{"formula": "double perovskite Cs2AgInF6", "sg": "Fm-3m", "case": "+3% uniaxial strain along [001]", "xc": "DFT-PBE", "calculated E_g^dir [eV]": 1.986}